Simulation summary

Formula, Symmetry, System, Method, Result
monoclinic In2GaYN4, Pm, -1% uniaxial strain along [001], DFT-r2SCAN, a 5.546 Å; lattice constant b 3.530 Å; lattice parameter c 6.136 Å; D_calc 6.143 g cm⁻³; average nearest-neighbor distance ⟨dNN⟩ 2.071 Å; min. In–1NN distance 2.155 Å
Pt3NiGe2Si2, Pm, -, DFT-PBEsol, a 5.577 Å; lattice constant b 3.564 Å; lattice parameter c 5.951 Å; D_calc 11.87 g cm⁻³; average nearest-neighbor distance ⟨dNN⟩ 2.411 Å; angle β between the conventional lattice vectors a and c 90.38 °
monoclinic PtNiGeSi, Pm, +1% biaxial strain in the (100) plane, DFT-PBEsol, a 5.429 Å; lattice constant b 3.508 Å; lattice parameter c 5.934 Å; D_calc 10.42 g cm⁻³; average nearest-neighbor distance ⟨dNN⟩ 2.363 Å; min. Pt–1NN distance 2.376 Å
Zr3WRu2Si3, Amm2, -1.5% biaxial strain in the (001) plane, DFT-PBE, a 3.482 Å; lattice constant b 11.71 Å; lattice parameter c 7.050 Å; D_calc 8.596 g cm⁻³; average nearest-neighbor distance ⟨dNN⟩ 2.565 Å; min. Ru–1NN distance 2.418 Å
monoclinic Si7C4Ge3, Cm, -1.5% uniaxial strain along [001], DFT-PBE, a 25.25 Å; lattice constant b 3.378 Å; lattice parameter c 4.802 Å; D_calc 3.817 g cm⁻³; average nearest-neighbor distance ⟨dNN⟩ 2.015 Å; min. Si–1NN distance 1.904 Å
rhombohedral Ag5Ge2, R-3m, -, DFT-PBEsol, a 4.462 Å; lattice parameter c 21.70 Å; D_calc 9.116 g cm⁻³; average nearest-neighbor distance ⟨dNN⟩ 2.659 Å; min. Ag–1NN distance 2.619 Å; longest Ag–X distance (X = first-shell neighbor) 3.435 Å
rhombohedral Hf2Ta2NbC5, R-3m, -2% biaxial strain in the (0001) plane, DFT-PBEsol, a 3.123 Å; lattice parameter c 39.54 Å; D_calc 13.01 g cm⁻³; average nearest-neighbor distance ⟨dNN⟩ 2.222 Å; min. Hf–1NN distance 2.253 Å; longest Hf–X distance (X = first-shell neighbor) 2.277 Å
HfZrSe4, -, "two-dimensional (2D) nanosheet, +3% uniaxial strain along a shortest lattice vector", DFT-PBEsol, a 3.845 Å; lattice constant b 6.402 Å; average nearest-neighbor distance ⟨dNN⟩ 2.658 Å; vertical distance between the top and bottom atoms 3.114 Å; min. Hf–1NN distance 2.649 Å; longest Hf–X distance (X = first-shell neighbor) 2.679 Å